Calculated properties

trigonal Al1 C1 Nb1 W1 [P-3m1], Ge on the Al site, 1-in-8 replacement by HSE06 → substitution energy E_sub 0.64 eV